Computed values

With r2SCAN+rVV10, we obtain for Ge–As–Se glass (28 at.% Ge, 21 at.% As and 51 at.% Se) (remark: a learned potential made the glass; this method failed its lab check; its conductivities tend to be low) an Allen-Feldman thermal conductivity at room temperature of 0.166 W/(m·K) and a thermal diffusivity (300 K) of 0.120 mm²/s.

Calculations on silicon zirconium zinc tellurium oxide glass (Si/(Si+Zr+Zn+Te) = 0.22, Zr/(Si+Zr+Zn+Te) = 0.18, Zn/(Si+Zr+Zn+Te) = 0.06) with r2SCAN+rVV10 (remark: a learned potential made the glass; this method failed its lab check; its conductivities tend to be low) yield an Allen-Feldman thermal conductivity at room temperature of 0.528 W/(m·K) and a thermal diffusivity (300 K) of 0.262 mm²/s.

With r2SCAN+rVV10, we obtain for amorphous Zr47Al31Hf11Y11 oxide (remark: a learned potential made the glass; this method failed its lab check; its conductivities tend to be low) an Allen-Feldman thermal conductivity at room temperature of 0.976 W/(m·K) and a thermal diffusivity (300 K) of 0.390 mm²/s.

Calculations on amorphous Al75Y25 oxide with r2SCAN+rVV10 (remark: a learned potential made the glass; this method failed its lab check; its conductivities tend to be low) yield an Allen-Feldman thermal conductivity at room temperature of 1.18 W/(m·K) and a thermal diffusivity (300 K) of 0.481 mm²/s.

With r2SCAN+rVV10, we obtain for AlYSrON glass (23 at.% Al, 13.6 at.% Y, 6 at.% Sr, 50.5 at.% O and 6.9 at.% N) (remark: a learned potential made the glass; this method failed its lab check; its conductivities tend to be low) an Allen-Feldman thermal conductivity at room temperature of 0.867 W/(m·K) and a thermal diffusivity (300 K) of 0.388 mm²/s.

With r2SCAN+rVV10, we obtain for tantalum titanium germanium oxide glass (Ti/(Ta+Ti+Ge) = 0.17, Ge/(Ta+Ti+Ge) = 0.12) (remark: a learned potential made the glass; this method failed its lab check; its conductivities tend to be low) an Allen-Feldman thermal conductivity at room temperature of 0.661 W/(m·K) and a thermal diffusivity (300 K) of 0.306 mm²/s.

Calculations on lanthanum aluminum tantalum oxide glass (Al/(La+Al+Ta) = 0.4, Ta/(La+Al+Ta) = 0.05) with r2SCAN+rVV10 (remark: a learned potential made the glass; this method failed its lab check; its conductivities tend to be low) yield an Allen-Feldman thermal conductivity at room temperature of 0.760 W/(m·K) and a thermal diffusivity (300 K) of 0.354 mm²/s.

Calculations on zinc gallium hafnium oxide glass (Ga/(Zn+Ga+Hf) = 0.38, Hf/(Zn+Ga+Hf) = 0.09) with r2SCAN+rVV10 (remark: a learned potential made the glass; this method failed its lab check; its conductivities tend to be low) yield an Allen-Feldman thermal conductivity at room temperature of 0.786 W/(m·K) and a thermal diffusivity (300 K) of 0.296 mm²/s.

Calculations on hafnium zirconium titanium oxide glass (Hf0.6Zr0.28Ti0.12O2) with r2SCAN+rVV10 (remark: a learned potential made the glass; this method failed its lab check; its conductivities tend to be low) yield an Allen-Feldman thermal conductivity at room temperature of 0.901 W/(m·K) and a thermal diffusivity (300 K) of 0.351 mm²/s.

With r2SCAN+rVV10, we obtain for amorphous In39Zn32Sn29 oxide (remark: a learned potential made the glass; this method failed its lab check; its conductivities tend to be low) an Allen-Feldman thermal conductivity at room temperature of 0.796 W/(m·K) and a thermal diffusivity (300 K) of 0.313 mm²/s.

Calculations on Ga-In-Sn-O glass (cation ratio Ga:In:Sn = 36:33:31) with r2SCAN+rVV10 (remark: a learned potential made the glass; this method failed its lab check; its conductivities tend to be low) yield an Allen-Feldman thermal conductivity at room temperature of 0.803 W/(m·K) and a thermal diffusivity (300 K) of 0.323 mm²/s.

Calculations on Ge–Te–Se glass (34 at.% Ge, 15 at.% Te and 51 at.% Se) with r2SCAN+rVV10 (remark: a learned potential made the glass; this method failed its lab check; its conductivities tend to be low) yield an Allen-Feldman thermal conductivity at room temperature of 0.147 W/(m·K) and a thermal diffusivity (300 K) of 0.114 mm²/s.

Calculations on In–Ge–Se glass (20 at.% In, 37 at.% Ge and 43 at.% Se) with r2SCAN+rVV10 (remark: a learned potential made the glass; this method failed its lab check; its conductivities tend to be low) yield an Allen-Feldman thermal conductivity at room temperature of 0.225 W/(m·K) and a thermal diffusivity (300 K) of 0.149 mm²/s.

With r2SCAN+rVV10, we obtain for zinc germanium indium tin oxide glass (Ge/(Zn+Ge+In+Sn) = 0.26, In/(Zn+Ge+In+Sn) = 0.13, Sn/(Zn+Ge+In+Sn) = 0.11) (remark: a learned potential made the glass; this method failed its lab check; its conductivities tend to be low) an Allen-Feldman thermal conductivity at room temperature of 0.745 W/(m·K) and a thermal diffusivity (300 K) of 0.292 mm²/s.

With r2SCAN+rVV10, we obtain for indium silicon oxide glass (Si/(In+Si) = 0.27) (remark: a learned potential made the glass; this method failed its lab check; its conductivities tend to be low) an Allen-Feldman thermal conductivity at room temperature of 0.670 W/(m·K) and a thermal diffusivity (300 K) of 0.285 mm²/s.

Calculations on SiBC glass (atomic ratio Si:B:C = 8:35:57, 2.946 g/cm3) with r2SCAN+rVV10 (remark: a learned potential made the glass; the glass is under strong stress; this method failed its lab check; its conductivities tend to be low) yield an Allen-Feldman thermal conductivity at room temperature of 1.75 W/(m·K) and a thermal diffusivity (300 K) of 0.724 mm²/s.

With r2SCAN+rVV10, we obtain for SiAlZrON glass (32.1 at.% Si, 4.9 at.% Al, 3.7 at.% Zr, 20.2 at.% O and 39.2 at.% N) (remark: a learned potential made the glass; this method failed its lab check; its conductivities tend to be low) an Allen-Feldman thermal conductivity at room temperature of 1.16 W/(m·K) and a thermal diffusivity (300 K) of 0.557 mm²/s.

Calculations on ZrHfBaON glass (20 at.% Zr, 14 at.% Hf, 3 at.% Ba, 47.3 at.% O and 15.8 at.% N) with r2SCAN+rVV10 (remark: a learned potential made the glass; this method failed its lab check; its conductivities tend to be low) yield an Allen-Feldman thermal conductivity at room temperature of 0.807 W/(m·K) and a thermal diffusivity (300 K) of 0.341 mm²/s.

Calculations on niobium silicon oxide glass (Si/(Nb+Si) = 0.45) with r2SCAN+rVV10 (remark: a learned potential made the glass; the cells have voids; this method failed its lab check; its conductivities tend to be low) yield an Allen-Feldman thermal conductivity at room temperature of 0.691 W/(m·K) and a thermal diffusivity (300 K) of 0.381 mm²/s.

With r2SCAN+rVV10, we obtain for As–Se–S glass (45 at.% As, 21 at.% Se and 34 at.% S) (remark: a learned potential made the glass; this method failed its lab check; its conductivities tend to be low) an Allen-Feldman thermal conductivity at room temperature of 0.152 W/(m·K) and a thermal diffusivity (300 K) of 0.110 mm²/s.

Calculations on AlLaBaON glass (31.8 at.% Al, 6.7 at.% La, 6.3 at.% Ba, 37.5 at.% O and 17.7 at.% N) with r2SCAN+rVV10 (remark: a learned potential made the glass; this method failed its lab check; its conductivities tend to be low) yield an Allen-Feldman thermal conductivity at room temperature of 0.802 W/(m·K) and a thermal diffusivity (300 K) of 0.387 mm²/s.

With r2SCAN+rVV10, we obtain for aluminum yttrium oxide glass (Al0.64Y0.36O1.5) (remark: a learned potential made the glass; this method failed its lab check; its conductivities tend to be low) an Allen-Feldman thermal conductivity at room temperature of 1.03 W/(m·K) and a thermal diffusivity (300 K) of 0.435 mm²/s.

With r2SCAN+rVV10, we obtain for amorphous La73Y18Al9 oxide (remark: a learned potential made the glass; this method failed its lab check; its conductivities tend to be low) an Allen-Feldman thermal conductivity at room temperature of 0.742 W/(m·K) and a thermal diffusivity (300 K) of 0.348 mm²/s.

With r2SCAN+rVV10, we obtain for As–Te–Se glass (37 at.% As, 29 at.% Te and 34 at.% Se) (remark: a learned potential made the glass; this method failed its lab check; its conductivities tend to be low) an Allen-Feldman thermal conductivity at room temperature of 0.135 W/(m·K) and a thermal diffusivity (300 K) of 0.105 mm²/s.

Calculations on ZrMgSrON glass (29.1 at.% Zr, 4.4 at.% Mg, 2.9 at.% Sr, 59.8 at.% O and 3.8 at.% N) with r2SCAN+rVV10 (remark: a learned potential made the glass; this method failed its lab check; its conductivities tend to be low) yield an Allen-Feldman thermal conductivity at room temperature of 0.993 W/(m·K) and a thermal diffusivity (300 K) of 0.398 mm²/s.

With r2SCAN+rVV10, we obtain for amorphous Ti85Pb8Nb7 oxide (remark: a learned potential made the glass; this method failed its lab check; its conductivities tend to be low) an Allen-Feldman thermal conductivity at room temperature of 1.08 W/(m·K) and a thermal diffusivity (300 K) of 0.417 mm²/s.

With r2SCAN+rVV10, we obtain for Ge–Se glass (32 at.% Ge and 68 at.% Se) (remark: a learned potential made the glass; this method failed its lab check; its conductivities tend to be low) an Allen-Feldman thermal conductivity at room temperature of 0.152 W/(m·K) and a thermal diffusivity (300 K) of 0.120 mm²/s.

With r2SCAN+rVV10, we obtain for hafnium aluminum titanium oxide glass (Al/(Hf+Al+Ti) = 0.12, Ti/(Hf+Al+Ti) = 0.11) (remark: a learned potential made the glass; this method failed its lab check; its conductivities tend to be low) an Allen-Feldman thermal conductivity at room temperature of 0.851 W/(m·K) and a thermal diffusivity (300 K) of 0.333 mm²/s.

Calculations on GeAsTe glass (atomic ratio Ge:As:Te = 20:40:40) with r2SCAN+rVV10 (remark: a learned potential made the glass; this method failed its lab check; its conductivities tend to be low) yield an Allen-Feldman thermal conductivity at room temperature of 0.136 W/(m·K) and a thermal diffusivity (300 K) of 0.104 mm²/s.

Calculations on hafnium silicon aluminum oxide glass (Si/(Hf+Si+Al) = 0.21, Al/(Hf+Si+Al) = 0.19) with r2SCAN+rVV10 (remark: a learned potential made the glass; this method failed its lab check; its conductivities tend to be low) yield an Allen-Feldman thermal conductivity at room temperature of 0.726 W/(m·K) and a thermal diffusivity (300 K) of 0.310 mm²/s.

Calculations on amorphous Zn65Ge25Ga10 oxide with r2SCAN+rVV10 (remark: a learned potential made the glass; this method failed its lab check; its conductivities tend to be low) yield an Allen-Feldman thermal conductivity at room temperature of 0.715 W/(m·K) and a thermal diffusivity (300 K) of 0.280 mm²/s.

Calculations on niobium titanium tantalum oxide glass (Ti/(Nb+Ti+Ta) = 0.37, Ta/(Nb+Ti+Ta) = 0.06) with r2SCAN+rVV10 (remark: a learned potential made the glass; this method failed its lab check; its conductivities tend to be low) yield an Allen-Feldman thermal conductivity at room temperature of 0.905 W/(m·K) and a thermal diffusivity (300 K) of 0.387 mm²/s.